Formula & Case & Functional & Remark & Result \\
\hline
SiO$_2$-covered Si(110) (model #2) & O atom (bonded to 2 Si at 1.63 Å with an angle of 135°; 4.3 Å into the amorphous SiO2 from the interface) in a stack & PBEsol ΔSCF on HSE06 geometries & atoms' shifts narrowly missed their lab check; one small model of the interface & O 1s binding energy shift relative to the average inside the amorphous SiO$_2$ 0.19 eV; O 1s binding energy shift without final-state screening, measured from the average line inside the amorphous SiO$_2$ 0.22 eV; core-hole screening contribution to the O 1s shift with respect to the average line in the interior of the amorphous SiO$_2$ -0.03 eV \\
amorphous InGaZnO4 of low density (4.75 g/cm³) & O atom (of a hydroxyl; neighbours Zn at 1.94 Å (which has 4 O), Zn at 2.13 Å (3 O), In at 2.17 Å (6 O); H at 0.972 Å; 0.97 Å from the defect) at interstitial H (charge -1; as a hydroxyl; nearest metals Zn at 2.4 Å, In at 2.5 Å, Zn at 2.5 Å, Zn at 2.9 Å and Ga at 3.1 Å) & r2SCAN ΔSCF & a learned potential made the glass; metals trap two of the electrons, and in HSE06 such forms are almost never as stable as charge +1; without the cell's charged background, about 0.2 eV higher per unit of positive charge & XPS chemical shift ΔE$_b$ of the O 1s level relative to its mean in the defect-free film 2.08 eV \\
clean NiSi(010) surface (indexed in Pnma with b as the shortest axis) & O atom (bonded to C, and to Si of the surface) of intact adsorbed CO2, θ = 0.89 nm⁻² & RPBE ΔSCF on r2SCAN+rVV10 geometries & not checked against measurements; the thin slab distorts; the surface is metastable, as it has a lower form & BE(O 1s) + Φ(adsorbate-free surface) − BE(O 1s, O bonded to C in CO$_2$ gas) -5.39 eV \\
alpha-tin(II) oxide & O monovacancy, charge 0, atom: O with 4 Sn at 2.22 to 2.24 Å, 2.7 Å from the defect & PBEsol ΔSCF on r2SCAN geometries & such values missed their lab check & ΔBE(O 1s) vs. defect-free bulk -0.02 eV \\